{"compound": "GaScN2", "space_group": "P3m1", "system": "on the lattice of GaAlN2", "method": "HSE", "calculated band gap [eV]": 4.38}